DFT results

| formula | case | theory | remark | atoms-in-molecules (AIM) charge on O in the ground state [e] | Bader charge of O with the core hole (hole charge included) [e] |
|---|---|---|---|---|---|
| low-cristobalite SiO2 (101) facet terminated by single silanols at 4.9/nm² | surface O atom (bonded to H and Si, and to Zr of the adsorbate; donating an H bond to O; level with the adsorbate-free surface's top heavy atom) beside the adsorbed product of the step O-SiMe3* + ZrCl4 → O-ZrCl3* + SiMe3Cl (earlier: SiMe3(NMe2) binds at O-H and loses NMe2 as HNMe2), coverage 0.61 × 10¹⁴ cm⁻² | r²SCAN on r²SCAN+rVV10 geometries | the product may have lower forms | -1.48 | -0.92 |